Calculated properties

Fm-3m PbSe(100) on P42/mnm MnO2(100) by r²SCAN+rVV10 with HSE06 band edges -> VBO (film − the substrate) 1.76 eV, CBO (film − the substrate) 0.301 eV
ordered KBa0.5Ca0.5NbO4 (P-3m1, No. 164) by r2SCAN meta-GGA -> G 23 GPa, Young modulus 61 GPa
t-HfO2(001)/AlAs(100) heterointerface by r²SCAN+rVV10 with HSE06 band edges -> VBO (film − the substrate) -3.95 eV, CBO (film − the substrate) 0.373 eV
Pd(111) in contact with LiF(001) (rock salt structure) by r²SCAN+rVV10 with HSE06 band edges -> barrier height ΦBn 6.94 eV
1L MoSSe (S side down)/VSe2 by r²SCAN+rVV10 with HSE06 band edges (remark: this method failed a lab check: a barrier's change between two contacts, against spectra) -> barrier height ΦBn 0.767 eV, barrier height ΦBp 1.18 eV
DyCo2Si2 (I4/mmm, No. 139) by r2SCAN meta-GGA -> formation energy per atom -0.77 eV per atom
NiSi2(111) deposited on SiO2(101) [I-42d] by r²SCAN+rVV10 (remark: this method failed a lab check: work of separation) -> interfacial work of separation 0.821 J/m2
BaSrTi2O6(100) [perovskite (110)] deposited on AlSb(110) by r²SCAN+rVV10 -> interfacial work of separation 1.21 J/m2, minimum interfacial distance 1.76 Å, interfacial dipole energy -0.850 eV